Simulation summary

## CH$_{2}$NH* → CH$_{2}$* + NH* reaction on aluminum-terminated γ-TiAl(110)
optB88-vdW//rev-vdW-DF2 results
remark: the same calculation in rev-vdW-DF2 missed its lab check
activation barrier from the adsorbed reactant: 0.62 eV
energy of the transition state relative to the gas-phase reactant: -0.99 eV

## hexagonal Hf$_{5}$NiSn$_{3}$ (space group P6$_{3}$/mcm, hexagonal), crystal structure from r2SCAN
GGA-PBEsol results
ballistic conductance per area (across the (0001) plane): 0.654 ×10¹⁵ S/m²
ballistic conductance per area (across the (10-10) plane): 0.316 ×10¹⁵ S/m²
ballistic conductance per area (across the (11-20) plane): 0.320 ×10¹⁵ S/m²
ballistic conductance per area (across the (10-11) plane): 0.547 ×10¹⁵ S/m²